First-principles data

DFT-HSE06 predicts that H interstitial defect in the vicinity of the orthorhombic Hf$_{0.5}$Zr$_{0.5}$O$_{2}$(100)/a-SiO$_{2}$ interface (site in a-SiO$_{2}$ at 2.7 Å from interface no. 2, bound to 1 O in the +1 state and to 1 Si plus 1 Zr in the -1 state) (remark: one site in one model; its depth differs with its charge; this method missed its lab check) has a U_eff (q = 0) of -4.35 eV.

HISS predicts that an N vacancy near the interface of Si3N4 on Si(001) (1.6 Å into the amorphous Si3N4 from interface 2, at a site bonded to 3 Si) (remark: one site in one model; the same calculation in HSE06 missed its lab check) has a U_eff (q = 0) of -0.17 eV.

DD-PBE0 predicts that nitrogen substituting for oxygen in amorphous indium gallium zinc oxide (In:Ga:Zn = 3:1:1) (oxygen position formerly bound to one gallium (1.83 Å) and two indium atoms (2.07, 2.20 Å)) (remark: a learned potential made the glass; not checked against measurements, and a related check on crystals missed; a single hole may be bound too weakly; one site in one model) has an effective Hubbard correlation energy U of the defect of 0.52 eV.

DFT-HSE06 gives a Si dangling bond (backed by three Si, a centre of the Pb family) near the interface of SiO$_{2}$ on Si(111) (0.8 Å from interface 2 on the Si side) (remark: one site in one model; this method failed its lab check) a U_eff (q = 0) of 0.86 eV.